Simulation summary

cubic rhodium aluminide in Pm-3m, vacancy-mediated migration of Bi, substitutional on the Al site, paired with an Al vacancy, chemical potentials limited by the elemental phases or spontaneous vacancy formation, competing compounds neglected | PBEsol on r2SCAN geometries (remark: the same calculation in r2SCAN missed its lab check; an upper bound; diffusion in real samples may be far faster) | activation energy of diffusion with equilibrium vacancies (Rh-rich) 1.46 eV | activation energy of diffusion with equilibrium vacancies (Al-rich) 3.39 eV
Ru2Al3 in I4/mmm, Os migration by the vacancy mechanism, on Al's site, paired with a vacancy of Al, rich limits set by the pure elements or spontaneous vacancies, ignoring other compounds | optB86b-vdW on r2SCAN geometries (remark: the same calculation in r2SCAN missed its lab check; an upper bound; diffusion in real samples may be far faster) | activation energy of diffusion with equilibrium vacancies (Ru-rich) 2.22 eV | activation energy of diffusion with equilibrium vacancies (Al-rich) 3.34 eV
hexagonal vanadium aluminium carbide in P6_3/mmc, vacancy-mediated migration of Sc, occupying the Al lattice site, associated with a missing Al atom | PBEsol on r2SCAN geometries (remark: the same calculation in r2SCAN missed its lab check; an upper bound; diffusion in real samples may be far faster) | activation energy of diffusion with equilibrium vacancies (against bulk Al) 3.82 eV
hexagonal dipalladium silicide in P-62m, vacancy-mediated migration of Sc, substitutional on the Pd site, paired with a Pd vacancy, chemical potentials limited by the elemental phases or spontaneous vacancy formation, competing compounds neglected | r2SCAN meta-GGA (remark: this method missed its lab check; diffusion in real samples may be far faster) | activation energy of diffusion with equilibrium vacancies (Pd-rich) 2.67 eV | activation energy of diffusion with equilibrium vacancies (Si-rich) 1.63 eV
cubic purple gold in Fm-3m, vacancy-mediated migration of Ru, substitutional on the Al site, paired with an Al vacancy, chemical potentials limited by the elemental phases or spontaneous vacancy formation, competing compounds neglected | r2SCAN meta-GGA (remark: this method missed its lab check; an upper bound; diffusion in real samples may be far faster) | activation energy of diffusion with equilibrium vacancies (Au-rich) 2.02 eV | activation energy of diffusion with equilibrium vacancies (Al-rich) 2.75 eV
cubic ruthenium monoaluminide in Pm-3m, vacancy-mediated migration of Nb, from Nb_Ru plus V_Ru, ground-state pair has Nb moved to the Al sublattice, rich-limit chemical potentials from the elements or vanishing vacancy formation energy, competing compounds neglected | RPBE on r2SCAN geometries (remark: the same calculation in r2SCAN missed its lab check; an upper bound; diffusion in real samples may be far faster) | activation energy of diffusion with equilibrium vacancies (Ru-rich) 3.66 eV | activation energy of diffusion with equilibrium vacancies (Al-rich) 2.39 eV
cubic nickel monoaluminide in Pm-3m, vacancy-mediated migration of Nb, substitutional on the Al site, paired with an Al vacancy, chemical potentials limited by the elemental phases or spontaneous vacancy formation, competing compounds neglected | r2SCAN meta-GGA (remark: this method missed its lab check; an upper bound; diffusion in real samples may be far faster) | activation energy of diffusion with equilibrium vacancies (Ni-rich) 2.75 eV | activation energy of diffusion with equilibrium vacancies (Al-rich) 3.80 eV
cubic elemental silver in Fm-3m, vacancy-mediated migration of Ti, occupying the Ag lattice site, associated with a missing Ag atom | RPBE on r2SCAN geometries (remark: the same calculation in r2SCAN missed its lab check on differences between solutes) | activation energy of diffusion with equilibrium vacancies 1.40 eV | activation energy of diffusion at a fixed vacancy concentration 0.77 eV
Ti2CN in I41/amd, Nb migration by the vacancy mechanism, an ordered alloy, on Ti's site, paired with a vacancy of Ti | PBEsol on r2SCAN geometries (remark: the same calculation in r2SCAN missed its lab check; diffusion in real samples may be far faster) | activation energy of diffusion with equilibrium vacancies (against bulk Ti) 10.63 eV
tetragonal copper dialuminide in I4/mcm, vacancy-mediated migration of Pt, from Pt_Al plus V_Al, ground-state pair has Pt moved to the Cu sublattice, rich-limit chemical potentials from the elements or vanishing vacancy formation energy, competing compounds neglected | PBEsol on r2SCAN geometries (remark: the same calculation in r2SCAN missed its lab check; diffusion in real samples may be far faster) | activation energy of diffusion with equilibrium vacancies (Cu-rich) 1.85 eV | activation energy of diffusion with equilibrium vacancies (Al-rich) 2.11 eV
tetragonal moly disilicide in I4/mmm, vacancy-mediated migration of Cd, substitutional on the Si site, paired with a Si vacancy, chemical potentials limited by the elemental phases or spontaneous vacancy formation, competing compounds neglected | r2SCAN meta-GGA (remark: this method missed its lab check; may not be converged with the cell's size; diffusion in real samples may be far faster) | activation energy of diffusion with equilibrium vacancies (Mo-rich) 2.64 eV | activation energy of diffusion with equilibrium vacancies (Si-rich) 3.34 eV
cubic ruthenium monosilicide in Pm-3m, vacancy-mediated migration of Mn, substitutional on the Si site, paired with a Si vacancy, chemical potentials limited by the elemental phases or spontaneous vacancy formation, competing compounds neglected | RPBE on r2SCAN geometries (remark: the same calculation in r2SCAN missed its lab check; may not be converged with the cell's size; diffusion in real samples may be far faster) | activation energy of diffusion with equilibrium vacancies (Ru-rich) 2.94 eV | activation energy of diffusion with equilibrium vacancies (Si-rich) 3.41 eV